transition-state theory on HSE06-D3(BJ)//r2SCAN+rVV10 run on OH-terminated amorphous SiO₂ (4.1 OH/nm²), reaction O-H* + O-B(OH)2* → (O)2B(OH)* + H2O (condensation; following O-H* + BCl3 → O-BCl2* + HCl and then O-BCl2* + H2O → O-BCl(OH)* + HCl and then O-BCl(OH)* + H2O → O-B(OH)2* + HCl; the grafted B is bonded to one O of the surface), 1.45 nm² surface cell (remark: not checked against measurements; one patch of a glass that a learned potential made) finished: log₁₀ of the first-order rate constant for barrier crossing at 100 °C, in s⁻¹ = 3.7, log₁₀ of the first-order rate constant for barrier crossing at 200 °C, in s⁻¹ = 5.5, log₁₀ of the first-order rate constant for barrier crossing at 300 °C, in s⁻¹ = 6.6, log₁₀ of the first-order rate constant for barrier crossing at 400 °C, in s⁻¹ = 7.4